According to r²SCAN+rVV10, CuBSeS (Cc) has a volumetric mass density of 5.04 g/cm³, an energy relative to the most stable decomposition products of 27 meV atom⁻¹ and an E_coh of 4.36 eV atom⁻¹.
According to r²SCAN+rVV10, In2Ga3As3S3 (Pmm2) has a volumetric mass density of 4.69 g/cm³, an energy relative to the most stable decomposition products of 35 meV atom⁻¹ and an E_coh of 3.54 eV atom⁻¹.
At the r²SCAN level, rhombohedral In6Pb (R-3) shows a volumetric mass density of 7.78 g/cm³, an E_coh of 2.44 eV atom⁻¹ and a DOS at E_F of 0.43 per eV per atom.
At the optB86b-vdW level, hexagonal MoNbS4 (P-6m2) shows a volumetric mass density of 4.79 g/cm³, an energy relative to the most stable decomposition products of 17 meV atom⁻¹ and a DOS at E_F of 0.44 per eV per atom.
At the r²SCAN level, YTiB4 (Cmmm) shows a volumetric mass density of 4.70 g/cm³, an energy relative to the most stable decomposition products of 121 meV atom⁻¹, an E_coh of 6.35 eV atom⁻¹ and a DOS at E_F of 0.35 per eV per atom.
According to r²SCAN, hexagonal CGaNbSc (P63mc) has a volumetric mass density of 5.91 g/cm³, an energy relative to the most stable decomposition products of 35 meV atom⁻¹, an E_coh of 5.91 eV atom⁻¹ and a DOS at E_F of 0.27 per eV per atom.
According to r²SCAN, CaHgIn2 (I4/mmm) has a volumetric mass density of 7.74 g/cm³, an energy relative to the most stable decomposition products of 36 meV atom⁻¹, an E_coh of 2.25 eV atom⁻¹ and a DOS at E_F of 0.42 per eV per atom.
According to r²SCAN, SrMg2O3 (Immm) (no spin) has a volumetric mass density of 4.19 g/cm³ and an E_coh of 5.20 eV atom⁻¹.
At the r²SCAN+rVV10 level, orthorhombic TlCaAsO4·6H2O (Pmn21) shows a volumetric mass density of 3.12 g/cm³, an energy relative to the most stable decomposition products of 3 meV atom⁻¹ and an E_coh of 3.90 eV atom⁻¹.
According to r²SCAN, α-O8S2Zr has a volumetric mass density of 3.63 g/cm³, an energy relative to the most stable decomposition products of -108 meV atom⁻¹ and an E_coh of 5.16 eV atom⁻¹. In experiments on O8S2Zr (Pnma), the density is 3.71 g/cm³ (α, single crystal, direct density measurement).
At the r²SCAN+rVV10 level, tetragonal Cu2La4O (I4/mmm) shows a volumetric mass density of 6.59 g/cm³, an energy relative to the most stable decomposition products of 50 meV atom⁻¹, an E_coh of 4.94 eV atom⁻¹ and a DOS at E_F of 0.84 per eV per atom.
According to r²SCAN, orthorhombic Fe4ScSi2 (Pnnm) (nonmagnetic calculation) has a volumetric mass density of 6.30 g/cm³, an E_coh of 4.71 eV atom⁻¹ and a DOS at E_F of 1.45 per eV per atom.
At the r²SCAN level, antiperovskite BrLi3O shows a volumetric mass density of 3.14 g/cm³, an energy relative to the most stable decomposition products of 40 meV atom⁻¹ and an E_coh of 3.63 eV atom⁻¹.
According to r²SCAN, double perovskite O6Sr2WZn (P21/c) has a volumetric mass density of 6.92 g/cm³, an energy relative to the most stable decomposition products of -5 meV atom⁻¹ and an E_coh of 5.72 eV atom⁻¹.
According to r²SCAN, orthorhombic Ga3LaSr (Cmcm) has a volumetric mass density of 5.42 g/cm³, an energy relative to the most stable decomposition products of 11 meV atom⁻¹, an E_coh of 3.53 eV atom⁻¹ and a DOS at E_F of 0.51 per eV per atom.
At the r²SCAN+U level, monoclinic MgNd2NiO6 (P21/c) shows a volumetric mass density of 6.95 g/cm³ and an energy relative to the most stable decomposition products of -5 meV atom⁻¹.